* Heusler Ni2TiGa in Fm-3m, r2SCAN structure: LAK (remark: the lattice has imaginary phonons at 295 K in one or more functionals) product of bulk resistivity and electron mean free path, ρ₀λ, for constant mean free path 10.1 ×10⁻¹⁶ Ω m²